Computed values

compound & space group & system & theory & remark & result \\
\hline
(Zn, Mo) co-doped layered hexagonal GaN with 12.5% Zn and 4.17% Mo on the cation sites, layers held flat & - & no applied stress, one SQS realization with cell contents Ga$_{40}$Zn$_{6}$Mo$_{2}$N$_{48}$ & HSE06 on r2SCAN+rVV10 geometries & this method missed its lab check & computed energy gap (counting any defect levels) 1.71 eV \\
wurtzite ZnO & P63mc & N on O's site next to a vacancy of Zn, charge 0, spin 1/2, about C1 symmetry & r2SCAN on HSE06 geometries & this charge is never the stable one & total nitrogen spin population 0.70 electrons; total oxygen spin population 0.27 electrons; total zinc spin population 0.04 electrons \\
O-substituted wurtzite Ga$_{0.75}$Sc$_{0.25}$N (anion-site fraction 6.25%) with compensating cation vacancies (cation-site fraction 2.08%) & - & stress-free, Ga$_{35}$Sc$_{12}$N$_{45}$O$_{3}$ SQS supercell, one configuration, monodomain & HSE & not checked against measurements & elastic stiffness constant C$_{11}$ 291 GPa; elastic stiffness constant C$_{12}$ 131 GPa; elastic stiffness constant C$_{13}$ 114 GPa; elastic stiffness constant C$_{33}$ 255 GPa; elastic stiffness constant C$_{44}$ 80 GPa \\
Al adatom on Al-terminated D023 Al3Zr(110) & - & ideal bulk truncation, energetically most favorable termination & r²SCAN & not checked against measurements; uses lower magnetic states in which it wasn't relaxed & effective formation energy E$_{f}$,eff at T = 300 °C, referenced to the stoichiometric bulk 0.31 eV \\
a-InGaZnO (In:Ga:Zn = 4:2:3) & - & O atom (neighbours Zn at 1.94 Å (which has 4 O), Ga at 2.06 Å (5 O), Zn at 2.12 Å (5 O), In at 2.30 Å (5 O); 3.25 Å from the defect) at an O vacancy (charge 0; the missing O was bonded to 3 In and 1 Zn; nearest metals In at 1.8 Å, Zn at 1.8 Å, In at 2.5 Å, In at 3.1 Å and Zn at 3.6 Å) & LAK ΔSCF on r2SCAN geometries & not checked against measurements; a learned potential made the glass & O 1s BE shift vs. mean O BE of the defect-free film -0.30 eV \\
gas-phase dissociative ionization e⁻ + GeMe(OMe)3 → GeMe(OMe)2⁺ + OCH3 + 2 e⁻ & - & - & B2GP-PLYP-D3(BJ)//ωB97X-D3(BJ) & not checked against measurements & thermodynamic threshold (T = 0 K) 10.52 eV \\
O interstitial in amorphous In-Ga-Zn-O (In:Ga:Zn = 5:1:3) & - & charge -2, as an oxide ion, with O bonded to Zn at 1.93 Å, In at 2.05 Å, In at 2.08 Å & r²SCAN & a learned potential made the glass & highest harmonic vibrational frequency of the defect atoms (host fixed) 621 cm-1; Bader charge on that O atom -1.28 e \\
OH-covered monoclinic HfO$_{2}$($\bar{1}$11) (2.3 terminal OH nm⁻², 2.3 bridging OH nm⁻²) & - & band of the antisymmetric deformation of CH3 bonded to N (4 modes per cell) at the reacting site after the step O-H* + SiMe2(NMe2)2 → O-SiMe2(NMe2)* + HNMe2, lateral cell size 1.3 nm² & GGA-PBEsol & not checked against measurements; the product may have lower forms; rough, from few k-points & IR band intensity per simulation cell (sum over both field directions parallel to the surface) 51 km/mol \\
B(OH)F–OSi(OH)$_{3}$ in aqueous solution & - & dash indicates the target bond, before onset of attack & B3LYP-D4/C-PCM & - & d(B–O) for the bond to the leaving group 1.362 Å \\
Ta(NH$_{2}$)Br$_{3}$(a) + H(a) → Ta(NH$_{2}$)Br$_{2}$(a) + HBr(a) on an ε-TaN(10$\bar{1}$1) slab terminated by N atoms & - & - & RPBE//rev-vdW-DF2 & this method puts whole depositions too far uphill & reaction energy for separately adsorbed reactants and products 1.81 eV \\
La substituting for Hf at the 180° domain wall on (100) in ferroelectric orthorhombic (Pca2_1) Hf$_{0.5}$Zr$_{0.5}$O$_{2}$ & - & same tetragonal pattern in both domains, no polar-layer offset, cation species alternating by plane along [001], defect charge -1, site (0, 0, 0) of the nonpolar parent cell, wall area per defect 51 Å², wall moving by the shift-inside path (O stays within its cation tetrahedron) & LDA on r2SCAN+rVV10 geometries & not checked against measurements; the fixed cell favours places midway through a step; depends on the cell's width; no true barrier, as the top lies below an end in this method; uncorrected for its images' field, which can attract the wall & activation energy of the single wall step that crosses the defect, taken in the easier direction -0.004 eV; domain-wall step barrier through the defect, harder direction 0.000 eV \\
monoclinic O$_{2}$Zr & - & Pd at the Zr position, in the q = -2 charge state & r²SCAN & - & average Bader charge of 2 O atoms 2.0 Å from the defect center (lower-valued of 2 types at that distance) -1.24 e; 2-atom average QTAIM charge for the higher-valued of 2 kinds of O site 2.0 Å from the defect centre -1.17 e; Bader atomic charge at a single Zr site (distance to defect centre: 2.9 Å) 2.63 e; O QTAIM charge (single atom, 3.0 Å from the defect centre, lower-valued of 2 site types there) -1.29 e; partial charge q from Bader analysis of one O atom 3.0 Å away from the defect center, the higher in signed value of 2 types there -1.23 e; q$_{Bader}$(O) averaged over 2 atoms 3.1 Å from the defect center -1.31 e \\
Mo(CO)₃* dissociation to Mo(CO)₂* + CO* on β-Mo₂N(001) (Mo/N termination) & - & - & harmonic transition-state theory on optB88-vdW//rev-vdW-DF2 & the same calculation in rev-vdW-DF2 missed its lab check on barriers; the saddle has no imaginary mode on a rigid slab & log10 of the forward rate coefficient in s⁻¹ at 200 °C 9.9; log10 of the forward rate coefficient in s⁻¹ at 300 °C 10.4; log10 of the forward rate coefficient in s⁻¹ at 400 °C 10.8 \\
0°-aligned InSe bilayer with one layer shifting laterally from AbbA BccB to AbbA CaaC registry & - & under 4 GPa of vertical compressive stress, atomic planes lettered upward, capitals mark anions & r2SCAN+rVV10 & not checked against measurements & 2D elastic stiffness c$_{11}$ (single layer) 59.9 N/m; 2D elastic stiffness c$_{12}$ (single layer) 17.5 N/m \\
H at an interstitial site in a-In$_{2}$O$_{3}$ & - & q = -1, hydroxyl site: O coordinated by In (2.20 Å), In (2.21 Å), In (2.36 Å), next O 1.69 Å away from H & r²SCAN & a learned potential made the glass; this method's wavenumbers just missed their lab check & O-H stretching frequency in the harmonic approximation 3232 cm-1; R_O-H 0.989 Å; Bader charge of H 0.58 e \\
Si(001)-2x1:Cl & - & reaction H(g) + Cl* → HCl(g) (abstraction by a radical) at a surface Si atom, 2.36 nm² slab cell & transition-state theory on HSE06-D3(BJ)//r2SCAN+rVV10 with a CCSD(T) cluster correction & r2SCAN+rVV10 missed its lab check on barriers & log10 of the number of barrier crossings per second per free site from the gas at 1 Torr, 400 °C 2.1; log10 of the number of barrier crossings per second per free site from the gas at 1 Torr, 600 °C 3.0; log10 of the number of barrier crossings per second per free site from the gas at 1 Torr, 800 °C 3.6; log10 of the number of barrier crossings per second per free site from the gas at 1 Torr, 1000 °C 4.0 \\
wurtzite AlN with La on 16.7% of the cation sites & - & (0001) film at +3% biaxial strain, one quasi-random Al40La8N48 cell & r2SCAN+rVV10 & not checked against measurements & ε$_{11}$^S (static, ⊥ c) 11.97; static k value along c at fixed strain 13.62 \\
amorphous SiO2 with 4.1 OH per nm² & - & band of the symmetric C-H stretch of CH2 bonded to C and N (one mode per cell) at the reacting site after the step O-H* + O-Hf(NEtMe)3* → (O)2Hf(NEtMe)2* + HNEtMe (earlier: Hf(NEtMe)4 binds at O-H and loses NEtMe as HNEtMe), 1.5 nm² cell & rev-vdW-DF2 & one small patch, and a learned potential made the glass; the product may have lower forms & ⟨d⟩ of the stretching bonds 1.109 Å \\
a-InGaZnO$_{4}$ obtained at a quenching rate of 3 K ps⁻¹ & - & O atom (bonded to 1 In and 2 Ga; 2.92 Å from the defect) at an O vacancy holding two H (charge +2; as one H on metal and a hydroxyl; the missing O was bonded to 1 In, 1 Ga and 1 Zn; nearest metals In at 2.0 Å, Ga at 2.0 Å, Zn at 2.5 Å, Zn at 2.9 Å and Ga at 2.9 Å) & HSE06 on r2SCAN geometries & such values missed their lab check; a learned potential made the glass & ¹⁷O NMR quadrupolar coupling parameter C_Q 5.21 MHz \\
gas-phase dissociation AlMe2(OAc)⁻ → AlMe(OAc) + CH3⁻ & - & - & ωB97M-V//ωB97X-D3(BJ) & not checked against measurements; the ion is at best metastable & ΔE$_{diss}$(0 K) 3.46 eV \\
aqueous cleavage of the Si-H bond of Si(OSiH3)3-H (a cluster model of silicon's native oxide) by water (helped by ethylenediamine) & - & explicit solvation by 3 further H2O, 1 mol dm⁻³ etchant, by an associative mechanism & r2SCAN-D4/SMD//B3LYP-D4 & this method missed its lab check; the change with temperature is unreliable & base-10 logarithm of the per-bond Eyring rate in s⁻¹ at 80 °C and an etchant concentration of 1 mol L⁻¹ 4.5 \\
gaseous CoI3 & - & - & ωB97M(2)//PBE0-D3(BJ) & a ground state's spin is unsure; the program warned about an electronic state & energy of the quintet relative to the triplet -41.1 kJ/mol \\
SiClI3 adsorbed on Si-terminated TaSi2(10-12) & - & - & rev-vdW-DF2 & - & shortest adsorbate-to-substrate I–Ta bond distance 3.05 Å; shortest adsorbate-to-substrate I–Si bond distance 3.11 Å; internal Cl-Si bond length of the adsorbate 2.06 Å; longest Si–I bond in the adsorbed species 2.56 Å \\
As_Si in CoSi(100) (Co/Si-terminated, site depth 4.4 Å) & - & - & BEEF-vdW on rescaled rev-vdW-DF2 geometries & the same calculation in rev-vdW-DF2 missed its lab check on pure metals; the clean slab may be magnetic & formation energy of substitutional As at the Si site relative to AsH$_{3}$(g) − 3/2 H$_{2}$(g) and Si(s) 0.77 eV \\